[rev-vdW-DF2] Pd₄AuSn (space group C2/m, monoclinic), (100) surface, 4.2 Å slab: work function Φ = 4.87 eV
[MS0] Sc₃SiN, (100) thin film, ca. 9 Å thick, in the ordered crystal's own setting, outermost Sc sites occupied by In: work function Φ = 3.88 eV
[DFT (LDA)] ordered WSe₁.₅Te₀.₅, S-on-Se substitution (SSe) (site 1 of 3) in a sheet, dopant: S, 5.56% (remark: doubtful: the result may owe much to the strain of another method's geometry): work function Φ = 5.26 eV
[r²SCAN+SOC] YRh₂GaSi (space group P4/nmm, tetragonal), (100) surface, 8.1 Å slab: work function Φ = 4.06 eV
[DFT (LDA)] WPd₄ (space group I4/m, tetragonal), (001) surface, 7.6 Å slab: work function Φ = 5.28 eV
[optB88-vdW] Hf₅Rh₄Cu (space group P4/mmm, tetragonal), (110) surface, 6.9 Å slab: work function Φ = 4.39 eV
[r²SCAN+SOC] In₂Au₂Sn (space group P2₁/m, monoclinic), (010) surface, 7.1 Å slab: work function Φ = 4.44 eV
[TASK] In2Te3 (space group R-3c), (0001) surface, 13.3 Å film (remark: doubtful): work function Φ = 5.74 eV
[DFT-r2SCAN] Ni₃Sb (space group I4/mmm, tetragonal), (100) surface, 5.5 Å slab: work function Φ = 4.61 eV
[DFT-PBEsol] SrCaPtAu, (110) film, about 8 Å thick, with Ag for the outermost Au (remark: doubtful: the k-mesh, or the interpolation on it, may be too coarse): work function Φ = 2.94 eV
[SCAN+rVV10] AgSn₂Sb (space group R3̄m, rhombohedral), (112̄0) surface, 4.2 Å slab: work function Φ = 4.58 eV
[HSE03+SOC] Hf₂PtSi₂ (space group P4/mbm, tetragonal), (100) surface, 12.6 Å slab (remark: doubtful: this k-mesh is coarse for a metal): work function Φ = 3.61 eV
[DFT (LDA)] CaScTaIr2 (space group I-4m2), (100) surface, 4.3 Å film: work function Φ = 3.55 eV
[DFT-r2SCAN] MoPAs (space group Cmc2₁, orthorhombic), (010) surface, 17.2 Å slab: work function Φ = 4.84 eV
[DFT-r2SCAN] Ti₂FeIr (space group P4/mmm, tetragonal), (110) surface, 4.2 Å slab (remark: doubtful): work function Φ = 4.25 eV
[DFT-PBEsol] Hf4CuZn (space group P4/mcc), (101) surface, 5.9 Å film: work function Φ = 3.82 eV
[DFT-r2SCAN] Y₅RuIr₄ (space group P4/mmm, tetragonal), (110) surface, 4.8 Å slab: work function Φ = 3.23 eV
[DFT-HSE06] Ti₃MoGa₂ (space group P4/mmm, tetragonal), (110) surface, 4.5 Å slab: work function Φ = 4.72 eV
[DFT-PBEsol] NbPd₄ (space group I4/m, tetragonal), (100) surface, 15.6 Å slab: work function Φ = 4.55 eV
[HSE12s] La₆In₂Al (space group P6̄2m, hexagonal), (101̄0) surface, 14.6 Å slab: work function Φ = 2.68 eV
[DFT-PBEsol] SrPd₂Au₄ (space group I4/mmm, tetragonal), (100) surface, 3.5 Å slab: work function Φ = 5.51 eV
[DFT-r2SCAN] Sc₃Se₂S (space group Immm, orthorhombic), (100) surface, 9.4 Å slab: work function Φ = 3.00 eV
[AM05] Mn₂Bi₃, (0001) thin film, about 9 Å thick, with chromium in place of the outermost manganese: work function Φ = 3.31 eV
[DFT-PBEsol] La₃GeN, (100) thin film, ca. 10 Å thick, in the ordered crystal's own setting, outermost La sites occupied by Lu: work function Φ = 2.50 eV